Simulation summary

When an O vacancy with 2 La in place of 2 Hf beside it near the interface of amorphous HfO2 on monolayer WS2 (1.1 Å into the amorphous HfO2 from interface 1) is calculated with HISS (remark: one site in one model; a nearby site is lower; a lower state of another sort isn't counted; involves a charge at which the stack's own anions bond to each other; the same calculation in HSE06 missed its lab check), the CTL (+2/0) referenced to the VBM of single-layer WS2 is 0.12 eV.